Simulation summary

r2SCAN+rVV10 predicts that an N atom (bonded to 2 C and Si) of intact adsorbed SiH2(NMe2)2 on amorphous HfO2 surface at a coverage of 6.7 OH per nm² (areal coverage of 0.84 per square nanometer) (remark: one small patch, and a learned potential made the glass) has an interatomic distance between bonded N and C atoms of 1.45 Å, an interatomic distance between bonded N and Si atoms of 1.69 Å and a height relative to the topmost heavy atom of the surface before adsorption of 0.3 Å. r2SCAN+rVV10 predicts that an N atom (bonded to 2 C and Hf) of intact adsorbed Hf(NEtMe)4 on clean Mo(110) surface (areal coverage of 0.65 per square nanometer) has an interatomic distance between bonded N and C atoms of 1.45 Å, an interatomic distance between bonded N and Hf atoms of 2.08 Å and a height relative to the topmost heavy atom of the surface before adsorption of 4.8 Å. r2SCAN+rVV10 predicts that an N atom (in C6H18N3Ti; bonded to 2 C and Ti, and to Zr of the surface; one of 2 alike) of the adsorbed product of the step O-H* + Ti(NMe2)4 → O-Ti(NMe2)3* + HNMe2 on hydroxylated monoclinic ZrO2(-111), with 4.5 bridging OH per nm² (coverage 0.75 per nm²) (remark: the product may have lower forms) has an interatomic distance between bonded N and C atoms of 1.46 Å, an interatomic distance between bonded N and Ti atoms of 2.06 Å, a r(N_ads–Zr_surf) of 2.40 Å and a height relative to the topmost heavy atom of the surface before adsorption of 0.9 Å.